Nb1 S4 W1 in P-6m2, point defect Cl_S (next to 3 Nb), site fraction 1/16 / GFN1-xTB (tight binding) / near-Fermi-level density of states (DOS, window half-width ≈ 0.4 eV) 0.420 states/eV per atom
Ba1 Ga4 Se7 in Pc, point defect S_Se (site 7 of 7), site fraction 1/14 / DFT-PBEsol (remark: doubtful) / substitution energy -0.21 eV
In1 S1 in Fm-3m / PET-MAD-S 1.6 (machine-learned potential) / largest normal-mode wavenumber at the simulation cell's Brillouin-zone center 190.8 cm⁻¹
Ni2 Pd1 in C2/c / PET-OMat-S (machine-learned potential) / average volume per atom 12.4 Å³ per atom